First-principles data

Crystal  Case  Functional  Remark  Result
(2×1)-reconstructed Si(100) surface with each dimer atom capped by a single H  etch step (*Si)2(*SiH)SiBr + H2O(g) → (*Si)2SiBr(OH) + *SiH2 (H2O breaking the Si-Si dimer bond), 1.18 nm² cell  RPBE//r2SCAN+rVV10  not checked against measurements  energy change on adsorption of the intact reactant (negative if bound) 0.14 eV; product energy relative to the separated reactants -0.04 eV
geminal-silanol-terminated α-quartz SiO₂(0001) (9.7 OH nm⁻²)  etch step (*O)2Si(OH)2 + H2O(g) → (*O)Si(OH)3 + *OH (H2O breaking the Si-O back bond, with a neighbouring group of the surface as the proton's relay), 1.44 nm² cell  RPBE//r2SCAN+rVV10  not checked against measurements  energy change on adsorption of the intact reactant (negative if bound) -0.23 eV; product energy relative to the separated reactants 1.36 eV; energy of reaction from isolated reactants to product at the most favorable site sampled 0.50 eV